DFT results

BeAg2SnTe3S (P1, triclinic)
functional: PBEsol+D3(BJ)
remark: doubtful: it includes the strain energy of another functional's geometry
energy of mixing from BeAg2SnS4 and BeAg2SnTe4 in the I-4 structure: 13.95 meV/atom